Simulation summary

| Compound | System | Functional | Remark | Result |
|---|---|---|---|---|
| a-InGaZnO4 cooled at a rate of 3 × 10¹² K/s | O atom (bonded to 3 In and 1 Ga; 2.26 Å from the defect) at interstitial H (charge -1; as a hydroxyl; nearest metals Zn at 2.5 Å, In at 2.6 Å, In at 2.7 Å, In at 2.7 Å and In at 2.7 Å) | HSE06 on r²SCAN geometries | such values missed their lab check; a learned potential made the glass; metals trap two of the electrons, and in HSE06 such forms are almost never as stable as charge +1; includes a lasting rearrangement of the glass | ¹⁷O quadrupolar coupling constant C_Q -3.94 MHz |
| In2O3 with an amorphous structure | O atom (bonded to 4 In at 2.19 Å), defect-free, quenched sample 7 | DFT (r2SCAN) | such values missed their lab check; a learned potential made the glass | ¹⁷O quadrupolar coupling constant C_Q 2.25 MHz; electric field gradient asymmetry parameter 0.40 |
| Ga2O3 with an amorphous structure | O atom (bonded to 3 Ga; 2.83 Å from the defect) at an O vacancy with one H 3.0 Å away (charge -1; as H on metal; the missing O was bonded to 3 Ga; the metals nearest to the vacant site are Ga at 1.5 Å, Ga at 1.8 Å, Ga at 2.3 Å, Ga at 3.2 Å and Ga at 3.5 Å) | DFT (r2SCAN) | such values missed their lab check; a learned potential made the glass; metals trap two of the electrons | ¹⁷O quadrupolar coupling constant C_Q 6.04 MHz; electric field gradient asymmetry parameter 0.38 |
| amorphous indium gallium oxide with an atomic In:Ga ratio of 1:5 | O atom (bonded to 1 In and 2 Ga at 1.81 to 2.10 Å), defect-free, quenched sample 6 | DFT (r2SCAN) | such values missed their lab check; a learned potential made the glass | ¹⁷O quadrupolar coupling constant C_Q 5.01 MHz; electric field gradient asymmetry parameter 0.30 |